Computed values

1. Au4 Hf1 Sc1 (C2/m), +4.5% shear strain between [001] and [010]: AM05 density of states within about 0.2 eV of the Fermi energy 0.228 states/eV per atom